First-principles data

[optB88-vdW//r2SCAN+rVV10] bare (111) face of copper, reaction HfCl4 → HfCl3* + Cl* at a full inhibitor layer of butanethiol (bound by BuSH → C4H9S* + ½ H2; 6.1 per nm²), slab cell with a surface area of 1.48 nm² (remark: not checked against measurements; a product has no bond to the surface, and might desorb; includes a rearrangement of the surface; the inhibitors move aside, over an unknown barrier): reaction energy (from the separated reactants to the adsorbed products) = 0.09 eV
[LAK on r2SCAN geometries] amorphous InGaZnO4 (a-InGaZnO4), O atom (bonded to 1 In, 2 Ga and 1 Zn; 3.33 Å from the defect) at an O vacancy holding one H (charge -1; as H on metal; the missing O was bonded to 2 In, 1 Ga and 1 Zn; nearest metals In at 1.6 Å, In at 2.0 Å, Zn at 2.2 Å, Ga at 3.3 Å and Ga at 3.4 Å) (remark: such values missed their lab check; a learned potential made the glass; metals trap two of the electrons, and in HSE06 such forms are almost never as stable as charge +1): quadrupole coupling C_Q of ¹⁷O = 3.02 MHz
[r2SCAN] m-zirconium(IV) oxide, osmium replacing zirconium, net magnetization 3 μB (q = +1), 2 μB (q = 0) (remark: the host also self-traps holes; such barriers missed their lab check, and real ones can be far lower): classical capture barrier from the configuration-coordinate curves (hole capture at charge 0) = 0.77 eV, Marcus capture barrier (hole capture at charge 0) = 0.70 eV
[r2SCAN on r2SCAN+rVV10 geometries] α-cristobalite SiO2(101) surface with 4.9 single silanol groups per nm², Ru atom (in C5H5Ru; bonded to 5 C, and to 2 O of the surface) of the adsorbed product of the step O-H* + RuCp2 → O-Ru(C5H5)* + CpH, adsorbate coverage of 0.61 per nm² (remark: the product may have lower forms): Bader charge of Ru (ground state) = 0.80 e, Bader charge of Ru (with the core hole, counting its charge) = 0.68 e, adsorbate's gain of Bader electrons with the core hole (which overstates the charge transfer) = 0.27